DFT results

r²SCAN predicts that a Zn atom (bonded to 4 O; 3.63 Å from the defect) at an O vacancy holding one H (charge -1; as H on metal; the missing O was bonded to 2 In, 1 Ga and 1 Zn; nearest metals Zn at 2.1 Å, Ga at 2.2 Å, In at 2.6 Å, Ga at 3.2 Å and In at 3.2 Å) in amorphous InGaZnO4 of low density (4.75 g/cm³) (remark: not checked against measurements; a learned potential made the glass; it may ionize in a larger cell; metals trap two of the electrons, and in HSE06 such forms are almost never as stable as charge +1; includes a lasting rearrangement of the glass; without the cell's charged background, about 0.2 eV higher per unit of positive charge; with the core hole its sign may differ) has a Zn 1s binding energy shift without final-state effects, relative to the Zn average in the defect-free film of -0.39 eV and an initial-state Zn 1s core-level binding energy shift relative to the same atom in the defect-free structure of -0.45 eV.
TASK predicts that NiSi [Pmmn, orthorhombic] (axes labelled so that a is shorter than b) (remark: not checked against measurements) has a S$_{F}$, summed over both spins of 21.9 Å⁻², a Fermi velocity averaged over the Fermi surface of 7.48 ×10⁵ m/s and a g(E$_{F}$), electronic density of states per atom at the Fermi level of 0.233 states/(eV atom).
PBEsol on rescaled r²SCAN geometries gives a freestanding 1.11 nm thick membrane with (0001) surface orientation, made of MoP [P$\bar{6}$m2, hexagonal] (thickness 7 atomic layers, two Mo-terminated surfaces, plus an ordered top-side F adlayer, areal density 5.5 at./nm²) (remark: this method missed its lab check on elements' work functions) a work function Φ averaged over both faces of 4.40 eV.
r²SCAN+rVV10 gives polar orthorhombic HfO$_{2}$ (space group 29) with a cation-site Ce fraction of 18.8% (unstressed, one Hf$_{26}$Ce$_{6}$O$_{64}$ SQS, uniform polarization inversion, polar → tetragonal → reversed polar) (remark: this method missed its lab check; real films switch at far lower fields) an intrinsic coercive field from max. dE/dP along the path, forward switching of 10.7 MV/cm and an intrinsic coercive field from max. dE/dP along the path, backward switching of 9.7 MV/cm.
r²SCAN predicts that O interstitial in 1:3:6 (In:Ga:Zn) amorphous In-Ga-Zn oxide (at a site where it rests at charge 0 as a peroxide ion, with O bonded to Ga at 1.94 Å, Ga at 1.97 Å, Zn at 2.35 Å, and O bonded to Zn at 2.06 Å, Zn at 2.32 Å, Zn at 2.49 Å, Fermi level at the conduction band minimum, against ½O2) (remark: a learned potential made the glass; not checked against measurements, and a related check on crystals missed; a single hole may be bound too weakly; one site in one model; a lower form of another sort isn't counted; the holes would rather be in the valence band) has a formation energy in charge state -1 of -0.04 eV.
r²SCAN+rVV10 predicts that a full inhibitor layer of butyl(dimethylamino)dimethylsilane (bound by SiMe2(nBu)(NMe2) → SiC8H20N* + ½ H2) on bare Ru(0001) (1.57 nm² cell, 1.9 molecules per nm²) has a widest opening diameter with the most weakly bound molecule removed of 4.4 Å, an A$_{vdW}$/A$_{surface}$, with A$_{vdW}$ the area covered by the molecules' van der Waals spheres of 0.91, a largest opening diameter of 1.8 Å and a mean h$_{top}$ of the molecules, measured from the surface of 7.3 Å.
r²SCAN gives an O atom (bonded to 1 In and 3 Zn; 3.33 Å from the defect) at an O vacancy holding one H (charge +1; as H on metal; the missing O was bonded to 1 In and 2 Zn; nearest metals Zn at 2.0 Å, Zn at 2.2 Å, In at 2.5 Å, Zn at 3.0 Å and In at 3.1 Å) in amorphous In-Ga-Zn-O (In:Ga:Zn = 2:1:3) (remark: not checked against measurements; a learned potential made the glass; without the cell's charged background, about 0.2 eV higher per unit of positive charge; with the core hole its sign may differ) an O 1s binding energy shift without final-state effects, relative to the O average in the defect-free film of 0.51 eV and an initial-state O 1s core-level binding energy shift relative to the same atom in the defect-free structure of 0.34 eV.
r²SCAN-D4//ωB97X-D3(BJ) predicts that gaseous H2Se (name: hydrogen selenide) (remark: not checked against measurements) has an adiabatic ionization energy of 9.74 eV.
r²SCAN+rVV10 predicts that the point defect Na$_{\mathrm{i}}$ in cristobalite-like GeSe$_{2}$ [I$\bar{4}$2d, tetragonal] (remark: this charge state isn't settled) has a r$_{min}$(Na–Se), charge state q = +1 of 2.74 Å, a r$_{min}$(Na–Se), charge state q = -1 of 2.69 Å, a r$_{min}$(Na–Se), charge state q = -2 of 2.68 Å and a r$_{min}$(Na–Se), charge state q = -3 of 2.66 Å.
rev-vdW-DF2 gives an ordered monolayer of the thiol C11H24OS (R-SH → RS* + ½ H2, R = 11-hydroxyundecyl) on bare TiN(100) (3.2 molecules per nm², 2 per cell) (remark: this kind of calculation missed its lab check; such tilts were far too large) an average angle between the molecular tails and the surface normal of 56.5 degrees.
HSE06 on r²SCAN+rVV10 geometries predicts that non-polar orthorhombic (Pbcn) HfO2 with Zr on 25% of the cation sites, with the dopants filling adjacent cation planes in turn, normal to the polar phase's a axis (Hf$_{24}$Zr$_{8}$O$_{64}$ periodic cell, no epitaxial constraint, relaxed lattice) (remark: not checked against measurements) has a highest occupied energy level vs. that of the polar Pca2_1 polymorph, aligned on the anions of -0.41 eV and a conduction band minimum relative to that of the polar Pca21 phase (aligned at the anions) of 0.04 eV.
r²SCAN+rVV10//rev-vdW-DF2 predicts that Al(N(CH$_{3}$)$_{3}$)* → Al* + N(CH$_{3}$)$_{3}$* on the Ir(111) surface (remark: this method puts whole depositions too far uphill) has a reaction energy with each species adsorbed separately of 0.46 eV.